compound & space group & system & functional & theoretical bandgap energy [eV] \\
\hline
cubic FeZn6 & Fm-3m & ↑↓↑↓ spin stacking of (111) planes & r2SCAN & 0.0 \\